Relaxed structures from a DFT study of these cases:
- H2 adsorbed on a full inhibitor layer of pyrrole (bound by pyrrole → C4H4N* + ½ H2; 4.7 per nm²) on bare W(110)
- the reaction C4H4N* + H2 → pyrrole + H* at a full inhibitor layer of pyrrole (bound by pyrrole → C4H4N* + ½ H2; 4.7 per nm²) on bare W(110)

They can include metastable forms and reference structures, such as a clean host or a free molecule. Learned potentials proposed many of the starting structures, and made any amorphous part.

A slab (C28H30N7W84), relaxed in r2SCAN+rVV10 with the first 42 atoms held:
149
Lattice="12.9382 0 0 -5.9863 11.47 0 0 0 27.5" pbc="T T F"
W 3.862 0.273 6
W 11.586 0.819 6
W 6.373 1.365 6
W 1.159 1.912 6
W 8.883 2.458 6
W 3.669 3.004 6
W -1.545 3.55 6
W 6.179 4.096 6
W 0.965 4.643 6
W 8.69 5.189 6
W 3.476 5.735 6
W -1.738 6.281 6
W 5.986 6.827 6
W 0.772 7.374 6
W 8.497 7.92 6
W 3.283 8.466 6
W -1.931 9.012 6
W 5.793 9.558 6
W 0.579 10.104 6
W -4.635 10.651 6
W 3.09 11.197 6
W 0 0 8.235
W 7.724 0.546 8.235
W 2.51 1.092 8.235
W 10.235 1.639 8.235
W 5.021 2.185 8.235
W -0.193 2.731 8.235
W 7.531 3.277 8.235
W 2.317 3.823 8.235
W 10.042 4.37 8.235
W 4.828 4.916 8.235
W -0.386 5.462 8.235
W 7.338 6.008 8.235
W 2.124 6.554 8.235
W -3.09 7.101 8.235
W 4.635 7.647 8.235
W -0.579 8.193 8.235
W 7.145 8.739 8.235
W 1.931 9.285 8.235
W -3.283 9.832 8.235
W 4.441 10.378 8.235
W -0.772 10.924 8.235
W 3.856 0.279 10.447
W 8.872 2.449 10.434
W 0.963 4.651 10.436
W 11.574 0.815 10.461
W 6.38 1.372 10.47
W 1.141 1.908 10.482
W 3.66 3.007 10.454
W -1.539 3.55 10.484
W 6.175 4.089 10.487
W 8.69 5.168 10.478
W 3.497 5.737 10.469
W -1.726 6.291 10.45
W 6.001 6.821 10.486
W 0.76 7.373 10.466
W 8.492 7.919 10.467
W 3.291 8.455 10.472
W -1.935 9.003 10.471
W 5.783 9.528 10.491
W 0.568 10.102 10.453
W -4.636 10.642 10.459
W 3.089 11.177 10.482
W 10.009 4.349 12.544
W 7.751 0.58 12.617
W 2.295 3.799 12.635
W 2.12 6.52 12.579
W -3.262 9.877 12.636
W -0.79 10.898 12.629
W 2.494 1.079 12.704
W 10.216 1.617 12.66
W 4.979 2.167 12.692
W -0.192 2.788 12.683
W 4.877 4.929 12.666
W 7.355 5.974 12.741
W -3.071 7.091 12.665
W -0.564 8.175 12.719
W 7.153 8.677 12.668
W 1.896 9.28 12.712
W 4.451 10.345 12.724
W 6.932 11.452 12.679
W 7.544 3.258 12.845
W -0.397 5.439 12.779
W 4.613 7.617 12.869
C -0.739 1.551 14.31
C 4.236 3.712 14.319
C -3.723 8.693 14.329
C 1.197 10.889 14.314
H 1.856 6.327 14.385
H 2.579 6.821 14.359
N -0.258 10.865 14.646
C 10.484 0.004 14.726
N 10.765 1.425 14.683
C 2.361 2.352 14.737
N 2.778 3.723 14.659
N 7.784 8.524 14.682
C -0.64 9.478 14.729
C -0.094 0.317 14.783
C 3.557 1.538 14.826
C 4.734 2.413 14.81
C 8.857 6.451 14.837
C 7.548 7.092 14.751
C -3.064 7.474 14.807
C 0.582 8.692 14.821
C 1.719 9.615 14.816
C 5.79 10.79 14.767
C -0.624 4.922 14.892
C 7.684 3.183 15.018
H 10.418 3.947 14.96
C 4.531 7.454 15.091
H 8.154 1.142 15.221
H 4.714 5.335 15.233
H 5.869 9.831 15.242
H 3.521 0.578 15.327
H 1.454 2.172 15.298
H 8.973 5.499 15.323
H -2.127 7.374 15.338
H -1.526 9.275 15.316
H 5.435 0.027 15.385
H 0.771 0.246 15.432
H 2.45 4.354 15.385
H 6.728 6.823 15.4
H 0.593 7.751 15.354
H 3.678 11.189 15.377
H 10.453 1.966 15.484
H 5.565 2.315 15.496
N -1.757 4.366 15.48
H 7.477 9.054 15.495
H 2.57 9.459 15.458
N 8.073 2.031 15.71
N 4.611 6.222 15.739
H 6.872 5.027 15.915
C 0.175 5.235 16.018
H 1.13 5.739 15.999
C 7.268 4.041 16.055
H 4.284 9.411 16.121
C 4.387 8.345 16.178
C -1.698 4.325 16.841
C 7.865 2.132 17.054
C 4.517 6.314 17.092
C -0.488 4.876 17.209
C 7.385 3.402 17.305
H 10.42 3.928 17.421
C 4.378 7.648 17.405
H 8.076 1.306 17.716
H 4.572 5.433 17.714
H -0.132 5.01 18.219
H 7.151 3.816 18.274
H 4.284 8.071 18.393

A slab (C28H30N7W84), relaxed in r2SCAN+rVV10 with the first 42 atoms held:
149
Lattice="12.9382 0 0 -5.9863 11.47 0 0 0 27.5" pbc="T T F"
W 3.862 0.273 6
W 11.586 0.819 6
W 6.373 1.365 6
W 1.159 1.912 6
W 8.883 2.458 6
W 3.669 3.004 6
W -1.545 3.55 6
W 6.179 4.096 6
W 0.965 4.643 6
W 8.69 5.189 6
W 3.476 5.735 6
W -1.738 6.281 6
W 5.986 6.827 6
W 0.772 7.374 6
W 8.497 7.92 6
W 3.283 8.466 6
W -1.931 9.012 6
W 5.793 9.558 6
W 0.579 10.104 6
W -4.635 10.651 6
W 3.09 11.197 6
W 0 0 8.235
W 7.724 0.546 8.235
W 2.51 1.092 8.235
W 10.235 1.639 8.235
W 5.021 2.185 8.235
W -0.193 2.731 8.235
W 7.531 3.277 8.235
W 2.317 3.823 8.235
W 10.042 4.37 8.235
W 4.828 4.916 8.235
W -0.386 5.462 8.235
W 7.338 6.008 8.235
W 2.124 6.554 8.235
W -3.09 7.101 8.235
W 4.635 7.647 8.235
W -0.579 8.193 8.235
W 7.145 8.739 8.235
W 1.931 9.285 8.235
W -3.283 9.832 8.235
W 4.441 10.378 8.235
W -0.772 10.924 8.235
W 3.858 0.283 10.444
W 8.877 2.453 10.439
W -1.73 6.29 10.447
W 0.57 10.106 10.449
W 11.582 0.818 10.467
W 6.381 1.374 10.467
W 1.139 1.904 10.485
W 3.655 3.01 10.456
W -1.547 3.532 10.491
W 6.179 4.089 10.485
W 0.95 4.645 10.452
W 8.693 5.165 10.492
W 3.493 5.737 10.472
W 6 6.819 10.48
W 0.774 7.391 10.456
W 8.493 7.919 10.463
W 3.291 8.452 10.476
W -1.934 9.007 10.465
W 5.788 9.526 10.481
W -4.633 10.645 10.455
W 3.085 11.175 10.48
W 7.756 0.581 12.618
W 2.306 3.814 12.641
W 10.029 4.327 12.591
W -0.396 5.494 12.61
W 2.116 6.504 12.643
W -3.26 9.888 12.63
W -0.792 10.899 12.62
W 2.482 1.08 12.697
W 10.225 1.599 12.657
W 4.981 2.157 12.683
W 4.889 4.919 12.671
W 7.347 5.982 12.741
W -3.083 7.103 12.66
W -0.579 8.179 12.711
W 7.151 8.681 12.657
W 1.872 9.279 12.735
W 4.455 10.346 12.708
W 6.922 11.456 12.672
W -0.191 2.835 12.802
W 7.557 3.261 12.838
W 4.63 7.598 12.859
H 2.879 7.922 13.64
C -0.751 1.478 14.312
C 4.266 3.671 14.309
C -3.727 8.698 14.318
C 1.199 10.896 14.331
H 1.958 6.188 14.353
C -0.777 4.354 14.511
N -0.26 10.873 14.64
N 10.758 1.362 14.683
C 2.385 2.317 14.749
N 2.809 3.687 14.66
N 7.779 8.541 14.674
C -0.657 9.489 14.731
C 4.491 11.414 14.733
C -0.105 0.257 14.79
C 3.579 1.505 14.825
C 4.758 2.373 14.806
C 7.538 7.114 14.762
C -3.076 7.476 14.804
C 0.565 8.704 14.829
C 1.701 9.624 14.839
C 5.779 10.734 14.775
H 10.033 3.742 14.87
C 8.831 6.469 14.854
C 7.644 3.177 15.005
H 0.953 5.375 15.142
C 4.55 7.424 15.098
H 8.165 1.153 15.24
C -1.984 4.203 15.235
H 4.695 5.308 15.212
H 5.852 9.763 15.224
H 3.542 0.533 15.303
H 1.489 2.133 15.327
H 8.933 5.51 15.326
H -2.145 7.381 15.344
H 0.606 7.744 15.324
H -1.546 9.298 15.315
H 5.43 0.044 15.369
H 0.783 0.18 15.406
H 2.561 4.322 15.413
H 6.704 6.849 15.393
H 2.573 9.438 15.444
H 3.666 11.131 15.377
H 10.452 1.928 15.473
H 5.594 2.267 15.483
N 0.091 4.914 15.46
H 7.48 9.084 15.48
N 8.065 2.048 15.713
N 4.586 6.188 15.725
H 6.804 5.021 15.871
C 7.226 4.047 16.028
H 4.296 9.373 16.148
C 4.374 8.304 16.188
C -1.828 4.672 16.547
C -0.523 5.128 16.645
C 7.883 2.175 17.059
C 4.439 6.257 17.077
C 7.379 3.44 17.291
H 10.363 4.674 17.326
C 4.307 7.587 17.405
H -0.001 5.591 17.469
H 8.124 1.369 17.736
H 4.476 5.366 17.686
H 7.15 3.87 18.254
H 4.188 7.998 18.396

A slab (C28H28N7W84), relaxed in r2SCAN+rVV10 with the first 42 atoms held:
147
Lattice="12.9382 0 0 -5.9863 11.47 0 0 0 27.5" pbc="T T F"
W 3.862 0.273 6
W 11.586 0.819 6
W 6.373 1.365 6
W 1.159 1.912 6
W 8.883 2.458 6
W 3.669 3.004 6
W -1.545 3.55 6
W 6.179 4.096 6
W 0.965 4.643 6
W 8.69 5.189 6
W 3.476 5.735 6
W -1.738 6.281 6
W 5.986 6.827 6
W 0.772 7.374 6
W 8.497 7.92 6
W 3.283 8.466 6
W -1.931 9.012 6
W 5.793 9.558 6
W 0.579 10.104 6
W -4.635 10.651 6
W 3.09 11.197 6
W 0 0 8.235
W 7.724 0.546 8.235
W 2.51 1.092 8.235
W 10.235 1.639 8.235
W 5.021 2.185 8.235
W -0.193 2.731 8.235
W 7.531 3.277 8.235
W 2.317 3.823 8.235
W 10.042 4.37 8.235
W 4.828 4.916 8.235
W -0.386 5.462 8.235
W 7.338 6.008 8.235
W 2.124 6.554 8.235
W -3.09 7.101 8.235
W 4.635 7.647 8.235
W -0.579 8.193 8.235
W 7.145 8.739 8.235
W 1.931 9.285 8.235
W -3.283 9.832 8.235
W 4.441 10.378 8.235
W -0.772 10.924 8.235
W 3.863 0.281 10.447
W 8.873 2.454 10.443
W 11.583 0.821 10.473
W 6.379 1.375 10.473
W 1.142 1.901 10.484
W 3.651 3.012 10.471
W -1.546 3.534 10.494
W 6.166 4.09 10.501
W 0.942 4.627 10.459
W 8.69 5.166 10.485
W 3.481 5.734 10.488
W -1.724 6.287 10.451
W 6.003 6.814 10.474
W 0.783 7.377 10.455
W 8.495 7.917 10.458
W 3.299 8.469 10.454
W -1.927 9.004 10.468
W 5.792 9.53 10.47
W 0.57 10.108 10.453
W -4.631 10.641 10.454
W 3.088 11.182 10.472
W 7.752 0.571 12.629
W 10.034 4.335 12.581
W -0.392 5.512 12.629
W 2.104 6.539 12.552
W -3.253 9.884 12.626
W -0.781 10.896 12.641
W 2.471 1.077 12.68
W 10.207 1.587 12.66
W 4.974 2.162 12.699
W 2.28 3.823 12.673
W 4.861 4.927 12.733
W 7.355 5.97 12.72
W -3.078 7.101 12.668
W -0.564 8.183 12.72
W 7.142 8.671 12.652
W 1.904 9.282 12.683
W 4.44 10.324 12.709
W 6.905 11.433 12.673
W -0.201 2.806 12.836
W 7.557 3.257 12.836
W 4.612 7.62 12.766
C 12.181 1.412 14.326
C -3.739 8.709 14.318
C 1.251 10.848 14.331
C 4.243 3.663 14.353
C -0.895 4.181 14.465
H 2.747 5.765 14.63
N 10.744 1.314 14.699
C 2.392 2.224 14.728
N 2.771 3.617 14.708
C 7.461 7.168 14.709
N 7.757 8.585 14.661
C -0.545 9.364 14.733
N -0.205 10.774 14.661
C 4.459 11.371 14.748
C 12.805 0.18 14.804
C 3.622 1.456 14.808
C 4.76 2.367 14.823
C 8.741 6.471 14.776
C -3.131 7.462 14.791
C 0.716 8.629 14.82
C 1.815 9.584 14.817
C 5.729 10.682 14.8
H 10.016 3.501 14.878
C 4.193 7.242 14.904
C 7.624 3.216 15.007
H 0.878 5.301 15.117
N -2.125 4.072 15.165
H 5.765 9.707 15.238
H 3.617 0.477 15.267
H 8.231 1.223 15.276
H 1.515 1.999 15.323
C -0.146 5.042 15.301
H 8.799 5.513 15.258
N 3.084 6.484 15.274
H 6.62 6.895 15.329
H 0.779 7.672 15.313
H 0.767 0.086 15.399
H -2.232 7.343 15.375
H -1.402 9.134 15.353
H 2.717 9.418 15.391
H 3.636 11.087 15.392
H -0.491 11.365 15.436
H 10.48 1.834 15.532
H 5.612 2.248 15.475
H 7.471 9.142 15.46
H 2.541 4.12 15.561
N 8.087 2.116 15.74
H 6.609 4.999 15.813
C 7.118 4.069 16.006
C 4.639 7.745 16.141
C -2.105 4.759 16.343
H 5.479 8.396 16.314
C -0.893 5.391 16.453
C 2.856 6.477 16.626
H 9.98 4.729 17.006
C 7.843 2.242 17.078
H 2.047 5.916 17.068
C 3.817 7.278 17.194
C 7.259 3.478 17.277
H -0.57 6.003 17.281
H 8.101 1.457 17.772
H 6.957 3.893 18.227
H 3.917 7.502 18.245

A slab (C24H25N6W84), relaxed in r2SCAN+rVV10 with the first 42 atoms held:
139
Lattice="12.9382 0 0 -5.9863 11.47 0 0 0 27.5" pbc="T T F"
W 3.862 0.273 6
W 11.586 0.819 6
W 6.373 1.366 6
W 1.159 1.912 6
W 8.883 2.458 6
W 3.669 3.004 6
W -1.545 3.55 6
W 6.18 4.096 6
W 0.966 4.643 6
W 8.69 5.189 6
W 3.476 5.735 6
W -1.738 6.281 6
W 5.986 6.827 6
W 0.772 7.374 6
W 8.497 7.92 6
W 3.283 8.466 6
W -1.931 9.012 6
W 5.793 9.558 6
W 0.579 10.104 6
W -4.635 10.651 6
W 3.09 11.197 6
W 0 0 8.235
W 7.724 0.546 8.235
W 2.51 1.092 8.235
W 10.235 1.639 8.235
W 5.021 2.185 8.235
W -0.193 2.731 8.235
W 7.531 3.277 8.235
W 2.317 3.823 8.235
W 10.042 4.37 8.235
W 4.828 4.916 8.235
W -0.386 5.462 8.235
W 7.338 6.008 8.235
W 2.124 6.554 8.235
W -3.09 7.1 8.235
W 4.635 7.647 8.235
W -0.579 8.193 8.235
W 7.145 8.739 8.235
W 1.931 9.285 8.235
W -3.283 9.832 8.235
W 4.442 10.378 8.235
W -0.772 10.924 8.235
W 3.844 0.27 10.44
W 8.87 2.459 10.442
W 11.58 0.827 10.492
W 6.373 1.382 10.483
W 1.135 1.881 10.479
W 3.672 3.004 10.461
W -1.544 3.534 10.498
W 6.187 4.113 10.485
W 0.955 4.631 10.473
W 8.696 5.17 10.483
W 3.483 5.735 10.468
W -1.713 6.29 10.451
W 5.993 6.824 10.48
W 0.77 7.378 10.458
W 8.494 7.917 10.457
W 3.29 8.452 10.479
W -1.934 9.007 10.479
W 5.795 9.55 10.462
W 0.568 10.101 10.454
W -4.639 10.63 10.454
W 3.082 11.186 10.475
W 10.015 4.331 12.549
W 7.736 0.58 12.618
W 2.477 1.104 12.612
W 4.977 2.191 12.591
W 2.297 3.766 12.573
W -3.263 9.89 12.641
W 10.202 1.624 12.676
W 4.794 4.896 12.684
W -0.35 5.469 12.658
W 7.374 6 12.736
W 2.177 6.465 12.669
W -3.072 7.097 12.662
W 4.647 7.652 12.654
W -0.543 8.17 12.722
W 7.145 8.684 12.661
W 1.911 9.268 12.717
W 4.434 10.351 12.705
W -0.812 10.918 12.662
W 6.917 11.447 12.697
W -0.145 2.785 12.901
W 7.531 3.231 12.894
H 6.455 4.725 13.748
C -3.745 8.676 14.31
C 1.152 10.878 14.291
C 12.192 1.412 14.383
C 3.475 6.465 14.416
C -0.635 4.251 14.576
N 10.738 1.32 14.715
C 7.495 7.093 14.739
N 7.758 8.523 14.674
C -0.623 9.404 14.73
N -0.293 10.812 14.676
C 8.8 6.432 14.79
C -3.1 7.447 14.788
C 0.636 8.653 14.796
C 1.744 9.623 14.797
C 4.455 11.371 14.769
C 12.79 0.177 14.865
H 10.253 3.689 14.948
H 3.44 4.366 14.914
C 5.719 10.681 14.884
C 7.554 2.988 15.067
N 3.909 5.256 15.068
H 3.857 8.518 15.107
C 4.051 7.471 15.239
H 7.946 0.937 15.291
N -1.854 4.173 15.286
H 1.24 5.169 15.288
H 8.907 5.476 15.274
H 0.703 7.712 15.326
H -1.49 9.165 15.331
H 5.755 9.697 15.322
H 0.793 0.083 15.389
H 6.686 6.819 15.403
H -2.196 7.352 15.373
H 3.61 11.1 15.387
H -0.597 11.411 15.435
H 10.446 1.841 15.538
C 0.199 4.963 15.469
H 7.483 9.072 15.483
H 2.487 9.59 15.585
N 7.921 1.842 15.768
H 6.976 4.928 15.939
C 7.301 3.917 16.097
C 4.529 5.53 16.267
C 4.66 6.884 16.382
C -1.782 4.779 16.497
C -0.514 5.3 16.64
H 4.823 4.728 16.924
C 7.875 2.013 17.118
H 10.304 4.787 17.161
H 5.114 7.404 17.214
C 7.506 3.324 17.359
H -0.138 5.826 17.504
H 8.098 1.203 17.795
H 7.401 3.787 18.329

A slab (C28H28N7W84), relaxed in r2SCAN+rVV10 with the first 42 atoms held:
147
Lattice="12.9382 0 0 -5.9863 11.47 0 0 0 27.5" pbc="T T F"
W 3.862 0.273 6
W 11.586 0.819 6
W 6.373 1.365 6
W 1.159 1.912 6
W 8.883 2.458 6
W 3.669 3.004 6
W -1.545 3.55 6
W 6.179 4.096 6
W 0.965 4.643 6
W 8.69 5.189 6
W 3.476 5.735 6
W -1.738 6.281 6
W 5.986 6.827 6
W 0.772 7.374 6
W 8.497 7.92 6
W 3.283 8.466 6
W -1.931 9.012 6
W 5.793 9.558 6
W 0.579 10.104 6
W -4.635 10.651 6
W 3.09 11.197 6
W 0 0 8.235
W 7.724 0.546 8.235
W 2.51 1.092 8.235
W 10.235 1.639 8.235
W 5.021 2.185 8.235
W -0.193 2.731 8.235
W 7.531 3.277 8.235
W 2.317 3.823 8.235
W 10.042 4.37 8.235
W 4.828 4.916 8.235
W -0.386 5.462 8.235
W 7.338 6.008 8.235
W 2.124 6.554 8.235
W -3.09 7.101 8.235
W 4.635 7.647 8.235
W -0.579 8.193 8.235
W 7.145 8.739 8.235
W 1.931 9.285 8.235
W -3.283 9.832 8.235
W 4.441 10.378 8.235
W -0.772 10.924 8.235
W 3.858 0.275 10.444
W 8.87 2.453 10.434
W 0.961 4.642 10.428
W -1.729 6.292 10.448
W 11.574 0.818 10.459
W 6.379 1.37 10.466
W 1.144 1.907 10.478
W 3.659 3.005 10.451
W -1.542 3.554 10.483
W 6.17 4.091 10.485
W 8.69 5.168 10.48
W 3.48 5.745 10.493
W 6.001 6.823 10.48
W 0.777 7.361 10.486
W 8.491 7.917 10.466
W 3.298 8.468 10.467
W -1.931 8.998 10.474
W 5.785 9.533 10.488
W 0.571 10.096 10.451
W -4.635 10.639 10.461
W 3.09 11.18 10.479
W 7.737 0.59 12.61
W 2.295 3.808 12.634
W 10.021 4.355 12.56
W 2.134 6.526 12.589
W -3.265 9.869 12.637
W -0.792 10.893 12.629
W 2.493 1.074 12.693
W 10.213 1.618 12.655
W 4.982 2.16 12.686
W -0.19 2.788 12.667
W 4.875 4.919 12.674
W 7.35 5.975 12.735
W -3.077 7.089 12.677
W -0.554 8.175 12.732
W 7.14 8.68 12.663
W 1.911 9.281 12.707
W 4.451 10.361 12.729
W 6.931 11.457 12.684
W 7.544 3.26 12.836
W -0.382 5.444 12.765
W 4.599 7.615 12.839
C -0.736 1.584 14.316
C 4.232 3.679 14.314
C -3.744 8.696 14.335
C 1.165 10.905 14.293
N -0.282 10.818 14.648
C 10.47 0.054 14.733
N 10.766 1.472 14.68
C 2.355 2.33 14.734
N 2.777 3.695 14.655
C 7.492 7.115 14.744
N 7.754 8.543 14.68
C -0.596 9.406 14.722
C -0.105 0.341 14.788
C 3.544 1.511 14.823
C 4.728 2.377 14.804
C 8.799 6.453 14.824
C -3.107 7.467 14.813
C 0.672 8.68 14.806
C 1.753 9.663 14.797
C 5.768 10.826 14.78
C -0.371 5.159 14.907
C 7.665 3.192 15.005
C 4.333 7.353 15.015
H 8.151 1.16 15.217
H 4.557 5.247 15.225
H 3.504 0.547 15.314
H 1.444 2.155 15.287
H 10.659 4.323 15.272
H 8.896 5.499 15.316
H 0.739 7.745 15.342
H -1.453 9.166 15.34
H 5.838 9.872 15.269
H 0.756 0.261 15.441
H 10.425 2.039 15.45
H 2.43 4.329 15.374
H 6.667 6.857 15.394
H -2.18 7.355 15.358
H 3.662 11.249 15.386
H -0.58 11.419 15.411
H 5.557 2.273 15.491
H 7.451 9.08 15.489
H 2.585 9.569 15.47
N 8.064 2.049 15.705
N -1.425 4.678 15.674
H 1.558 5.948 15.67
N 4.423 6.146 15.707
H 6.804 5.023 15.884
C 0.603 5.478 15.88
C 7.222 4.046 16.034
H 4.225 9.354 15.976
C 4.291 8.29 16.076
C 7.842 2.152 17.046
C -1.157 4.679 17.01
C 4.451 6.294 17.055
C 0.115 5.193 17.173
C 7.339 3.416 17.288
C 4.369 7.645 17.325
H 8.059 1.332 17.715
H -1.881 4.326 17.728
H 4.527 5.437 17.707
H 0.621 5.349 18.113
H 7.088 3.828 18.253
H 4.359 8.107 18.3

A slab (C24H25N6W84), relaxed in r2SCAN+rVV10 with the first 42 atoms held:
139
Lattice="12.9382 0 0 -5.9863 11.47 0 0 0 27.5" pbc="T T F"
W 3.862 0.273 6
W 11.586 0.819 6
W 6.373 1.365 6
W 1.159 1.912 6
W 8.883 2.458 6
W 3.669 3.004 6
W -1.545 3.55 6
W 6.179 4.096 6
W 0.965 4.643 6
W 8.69 5.189 6
W 3.476 5.735 6
W -1.738 6.281 6
W 5.986 6.827 6
W 0.772 7.374 6
W 8.497 7.92 6
W 3.283 8.466 6
W -1.931 9.012 6
W 5.793 9.558 6
W 0.579 10.104 6
W -4.635 10.651 6
W 3.09 11.197 6
W 0 0 8.235
W 7.724 0.546 8.235
W 2.51 1.092 8.235
W 10.235 1.639 8.235
W 5.021 2.185 8.235
W -0.193 2.731 8.235
W 7.531 3.277 8.235
W 2.317 3.823 8.235
W 10.042 4.37 8.235
W 4.828 4.916 8.235
W -0.386 5.462 8.235
W 7.338 6.008 8.235
W 2.124 6.554 8.235
W -3.09 7.101 8.235
W 4.635 7.647 8.235
W -0.579 8.193 8.235
W 7.145 8.739 8.235
W 1.931 9.285 8.235
W -3.283 9.832 8.235
W 4.441 10.378 8.235
W -0.772 10.924 8.235
W -1.505 3.546 10.444
W 0.96 4.645 10.433
W 5.972 6.826 10.442
W 3.869 0.278 10.454
W 11.588 0.808 10.472
W 6.38 1.353 10.458
W 1.159 1.909 10.479
W 8.882 2.461 10.45
W 3.661 3.011 10.452
W 6.176 4.087 10.483
W 8.684 5.186 10.463
W 3.476 5.752 10.496
W -1.749 6.292 10.477
W 0.765 7.362 10.502
W 8.479 7.906 10.479
W 3.289 8.472 10.472
W -1.936 9 10.474
W 5.788 9.532 10.494
W 0.573 10.099 10.462
W -4.618 10.649 10.465
W 3.093 11.179 10.488
W 7.735 0.604 12.647
W 2.292 3.803 12.637
W 10.085 4.35 12.581
W 2.124 6.547 12.59
W 7.107 8.71 12.606
W -3.315 9.782 12.608
W -0.785 10.907 12.631
W 2.538 1.089 12.696
W 10.214 1.615 12.656
W 5.006 2.179 12.695
W -0.189 2.797 12.657
W 7.524 3.272 12.682
W 4.882 4.93 12.661
W 7.318 6.006 12.672
W -3.148 7.158 12.694
W 1.894 9.282 12.713
W 4.445 10.349 12.746
W 6.941 11.468 12.731
W -0.402 5.461 12.812
W -0.624 8.184 12.754
W 4.622 7.611 12.873
H -4.187 11.114 13.66
C 8.773 4.618 14.184
C -0.775 1.607 14.324
C 4.276 3.712 14.321
C 1.141 10.919 14.325
C 8.513 6.014 14.572
N 10.718 1.435 14.686
C 2.423 2.329 14.74
N 2.819 3.702 14.655
C -0.631 9.41 14.739
N -0.311 10.824 14.662
C 4.489 11.46 14.741
C -0.135 0.399 14.839
C 3.632 1.539 14.845
C 4.797 2.428 14.821
H 9.398 6.702 14.771
C 0.641 8.689 14.823
C 1.717 9.669 14.813
C 5.819 10.825 14.844
N 7.913 3.779 14.993
C -0.271 5.362 14.957
C 4.373 7.388 15.047
H 4.542 5.29 15.25
H 1.523 2.142 15.308
H 8.282 2.902 15.342
H 0.709 7.749 15.347
H 5.981 9.878 15.335
H 0.769 0.346 15.427
H 3.597 0.585 15.354
H 2.453 4.331 15.371
H -2.239 4.785 15.397
H -1.476 9.152 15.367
H 2.576 9.549 15.448
H 3.659 11.192 15.387
H -0.614 11.42 15.424
H 10.444 1.978 15.499
H 5.66 2.309 15.466
C 7.521 5.932 15.65
H 1.757 5.995 15.607
N 4.373 6.178 15.733
N -1.336 5.032 15.781
C 7.223 4.634 15.887
C 0.78 5.605 15.872
H 4.271 9.391 16.005
C 4.288 8.325 16.107
H 7.071 6.772 16.161
H 6.506 4.221 16.58
C -1.004 5.046 17.101
C 4.312 6.32 17.079
C 0.324 5.42 17.193
C 4.256 7.674 17.351
H 4.302 5.463 17.735
H -1.723 4.799 17.867
H 0.886 5.557 18.104
H 4.19 8.131 18.326

A slab (C24H25N6W84), relaxed in r2SCAN+rVV10 with the first 42 atoms held:
139
Lattice="12.9382 0 0 -5.9863 11.47 0 0 0 27.5" pbc="T T F"
W 3.862 0.273 6
W 11.586 0.819 6
W 6.373 1.366 6
W 1.159 1.912 6
W 8.883 2.458 6
W 3.669 3.004 6
W -1.545 3.55 6
W 6.18 4.096 6
W 0.966 4.643 6
W 8.69 5.189 6
W 3.476 5.735 6
W -1.738 6.281 6
W 5.986 6.827 6
W 0.772 7.374 6
W 8.497 7.92 6
W 3.283 8.466 6
W -1.931 9.012 6
W 5.793 9.558 6
W 0.579 10.104 6
W -4.635 10.651 6
W 3.09 11.197 6
W 0 0 8.235
W 7.724 0.546 8.235
W 2.51 1.092 8.235
W 10.235 1.639 8.235
W 5.021 2.185 8.235
W -0.193 2.731 8.235
W 7.531 3.277 8.235
W 2.317 3.823 8.235
W 10.042 4.37 8.235
W 4.828 4.916 8.235
W -0.386 5.462 8.235
W 7.338 6.008 8.235
W 2.124 6.554 8.235
W -3.09 7.1 8.235
W 4.635 7.647 8.235
W -0.579 8.193 8.235
W 7.145 8.739 8.235
W 1.931 9.285 8.235
W -3.283 9.832 8.235
W 4.442 10.378 8.235
W -0.772 10.924 8.235
W -1.506 3.549 10.442
W 0.963 4.642 10.433
W 5.971 6.827 10.44
W 3.864 0.278 10.467
W 11.58 0.815 10.46
W 6.379 1.354 10.457
W 1.162 1.907 10.483
W 8.881 2.464 10.451
W 3.66 3.004 10.46
W 6.179 4.087 10.483
W 8.685 5.19 10.462
W 3.476 5.749 10.495
W -1.747 6.295 10.478
W 0.767 7.359 10.5
W 8.482 7.909 10.477
W 3.288 8.471 10.466
W -1.932 8.998 10.477
W 5.785 9.531 10.485
W 0.576 10.098 10.461
W -4.62 10.65 10.467
W 3.092 11.181 10.485
W 2.297 3.788 12.645
W 10.088 4.352 12.581
W 2.126 6.538 12.587
W 7.101 8.731 12.606
W -3.352 9.81 12.621
W -0.761 10.9 12.619
W 12.898 0.007 12.671
W 7.741 0.607 12.652
W 10.215 1.623 12.66
W 5.01 2.173 12.702
W -0.175 2.794 12.652
W 7.523 3.276 12.68
W 4.882 4.935 12.653
W 7.315 6.021 12.664
W -3.151 7.18 12.697
W 1.906 9.281 12.705
W 4.438 10.353 12.742
W 2.548 1.046 12.758
W -0.399 5.457 12.809
W -0.616 8.176 12.758
W 4.624 7.617 12.87
H -3.455 11.074 13.962
C 8.773 4.638 14.178
C -0.726 1.583 14.305
C 4.287 3.734 14.314
C 1.153 10.91 14.322
C 8.516 6.037 14.56
N 10.771 1.414 14.686
N 2.832 3.698 14.662
C -0.596 9.374 14.742
N -0.297 10.792 14.658
C 4.544 11.441 14.74
C -0.07 0.368 14.786
C 2.475 2.313 14.787
C 4.842 2.479 14.839
H 9.405 6.725 14.753
C 0.686 8.677 14.83
C 1.747 9.669 14.811
C 5.875 10.801 14.807
C 3.708 1.575 14.915
N 7.924 3.806 15.003
C -0.28 5.361 14.955
C 4.392 7.407 15.047
H 4.537 5.308 15.238
H 0.855 0.294 15.337
H 0.77 7.734 15.346
H 6.042 9.847 15.285
H 3.701 0.626 15.427
H 1.585 2.113 15.369
H 5.738 2.38 15.437
H 8.3 2.931 15.352
H 2.466 4.328 15.376
H -2.256 4.8 15.39
H -1.442 9.108 15.364
H 2.621 9.558 15.427
H 3.727 11.171 15.402
H -0.601 11.381 15.424
H 10.512 1.952 15.507
H 1.753 5.969 15.612
C 7.534 5.962 15.647
N 4.375 6.194 15.728
N -1.351 5.038 15.776
C 7.241 4.665 15.896
C 0.77 5.589 15.873
H 4.327 9.406 16.02
C 4.326 8.34 16.113
H 7.089 6.805 16.158
H 6.533 4.258 16.602
C -1.022 5.042 17.096
C 4.32 6.329 17.074
C 0.31 5.403 17.193
C 4.285 7.682 17.354
H 4.3 5.469 17.726
H -1.744 4.798 17.859
H 0.871 5.53 18.105
H 4.229 8.135 18.332
